compound	case	theory	remark	energy change on dissociation at 0 K [eV]
gas-phase dissociation Mg(SiMe3)Cl⁺ → Mg(SiMe3) + Cl⁺	-	ωB97M-V//ωB97X-D3(BJ)	not checked against measurements	9.94
gas-phase dissociation MgCp(tBu)⁺ → Mg(tBu) + Cp⁺	-	ωB97M-V//ωB97X-D3(BJ)	not checked against measurements	4.90
the gas-phase dissociation Ni(OH)(hfac)⁺ → Ni(hfac)⁺ + OH	hfac: hexafluoroacetylacetonato	ωB97M-V//ωB97X-D3(BJ)	not checked against measurements; a ground state's spin is unsure; spin-contaminated	1.98
gas-phase dissociation Ti(OtBu)4⁺ → Ti(OtBu)3⁺ + OtBu	-	ωB97M-V//ωB97X-D3(BJ)	not checked against measurements	2.10
gas-phase dissociation LaEt2(OH)⁻ → LaEt(OH) + C2H5⁻	-	ωB97M-V//ωB97X-D3(BJ)	not checked against measurements	3.08
the gas-phase dissociation InMe3(C2H4)⁻ → InMe2(C2H4)⁻ (as loosely held pieces) + CH3	-	ωB97M-V//ωB97X-D3(BJ)	not checked against measurements	2.02
gas-phase dissociation CrO2(OH)(OtBu)⁻ → CrO2(OH) + OtBu⁻	-	ωB97M-V//ωB97X-D3(BJ)	not checked against measurements; the double hybrid and the other functionals disagree	4.06
gas-phase dissociation Ta(NMe2)4⁺ → Ta(NMe2)3 + NMe2⁺ (rearranged)	-	ωB97M-V//ωB97X-D3(BJ)	not checked against measurements	4.96
gas-phase dissociation V(tBu)Cl3⁺ (rearranged) → V(tBu)Cl2 + Cl⁺	-	ωB97M-V//ωB97X-D3(BJ)	not checked against measurements	8.36
gas-phase dissociation ZrCl3(hmds)⁺ → ZrCl2(hmds) + Cl⁺	hmds: bis(trimethylsilyl)amido	ωB97M-V//ωB97X-D3(BJ)	not checked against measurements	9.18
gas-phase dissociation SeCl(NiPr2)⁻ (in loosely held pieces) → SeCl + NiPr2⁻	-	ωB97M-V//ωB97X-D3(BJ)	not checked against measurements	3.37
the gas-phase dissociation Fe(OAc)3⁺ → Fe(OAc)2 + OAc⁺ (rearranged)	-	ωB97M-V//ωB97X-D3(BJ)	not checked against measurements	1.08
gas-phase dissociation CuH(dmap)⁺ (rearranged) → CuH + dmap⁺ (rearranged)	dmap: 1-dimethylamino-2-propoxo	ωB97M-V//ωB97X-D3(BJ)	not checked against measurements	1.79
gas-phase dissociation GaH2(hmds)⁺ → GaH(hmds) + H⁺	hmds: bis(trimethylsilyl)amido	ωB97M-V//ωB97X-D3(BJ)	not checked against measurements	8.85
gas-phase dissociation Pd(MeCp)(allyl)⁺ → Pd(MeCp) + allyl⁺	-	ωB97M-V//ωB97X-D3(BJ)	not checked against measurements; far from the other functionals	4.14
gas-phase dissociation InMe2(iPr-amd)⁺ → InMe(iPr-amd)⁺ + CH3	iPr-amd: N,N'-diisopropylacetamidinato	ωB97M-V//ωB97X-D3(BJ)	not checked against measurements	1.05